Simulation summary

Within r²SCAN on HSE06 geometries, the complex formed by P incorporated on the Si sublattice and B incorporated on the Si sublattice (P$_{Si}$–B$_{Si}$) in beta-Si$_3$N$_4$ (charge -1, spin 1/2, about C1 symmetry, nucleus: N with 1 P at 1.72 Å and 2 Si at 1.74 to 1.75 Å, 1.72 Å from the atom with the most spin) (remark: this charge is never the stable one; in a test radical the isotropic part was over 25% off the all-electron value) is found to have an a$_{iso}$(¹⁴N) of 28.2 MHz and a dipolar hyperfine coupling T of ¹⁴N (A∥ = A$_{iso}$ + 2T) of 3.18 MHz.
Within PBEsol on HSE06 geometries, the complex formed by a Si vacancy and F incorporated on the O sublattice (V$_{Si}$–F$_{O}$) in sinoite (Si$_2$N$_2$O) (charge -2, spin 1/2, about C1 symmetry, nucleus: N with 2 Si at 1.68 Å, with the most spin) is found to have an a$_{iso}$(¹⁴N) of 38.5 MHz, a dipolar hyperfine coupling T of ¹⁴N (A∥ = A$_{iso}$ + 2T) of 28.8 MHz, a C$_Q$(¹⁴N) of 3.82 MHz and a local spin population from Voronoi analysis of 0.618 electrons.
Na on Ga's site in wurtzite GaN in P63mc (charge 0, spin 1, about Cs symmetry, nucleus: N with 3 Ga at 1.94 to 1.96 Å and 1 Na at 2.25 Å, with the most spin, mean of 2 alike) was studied in HSE, where its a$_{iso}$(¹⁴N) equals 13.3 MHz, its dipolar hyperfine coupling T of ¹⁴N (A∥ = A$_{iso}$ + 2T) equals 18.2 MHz, its C$_Q$(¹⁴N) equals 4.09 MHz, its EFG asymmetry (V$_{xx}$ − V$_{yy}$)/V$_{zz}$ equals 0.03, its local spin population from Voronoi analysis equals 0.777 electrons and its s-projected spin magnetization within the atom's PAW sphere equals 0.019 electrons.
Within DD-PBE0 on HSE06 geometries, interstitial Al (Al$_{i}$) in wurtzite AlN (charge 0, spin 1/2, about Cs symmetry, nucleus: N with 4 Al at 1.85 to 1.90 Å, 3.65 Å from the atom with the most spin) is found to have an a$_{iso}$(¹⁴N) of 29.5 MHz, a dipolar hyperfine coupling T of ¹⁴N (A∥ = A$_{iso}$ + 2T) of 2.66 MHz, a C$_Q$(¹⁴N) of -0.40 MHz and a local spin population from Voronoi analysis of 0.066 electrons.
C incorporated on the B sublattice (C$_{B}$) in h-BN in P6$_3$/mmc (at the measured lattice, charge 0, spin 1/2, about C3v symmetry, nucleus: N with 3 B at 1.44 to 1.45 Å, 3.24 Å from the atom with the most spin) was studied in HSE, where its a$_{iso}$(¹⁴N) equals 0.74 MHz, its dipolar hyperfine coupling T of ¹⁴N (A∥ = A$_{iso}$ + 2T) equals 0.18 MHz, its C$_Q$(¹⁴N) equals -0.09 MHz and its local spin population from Voronoi analysis equals 0.005 electrons.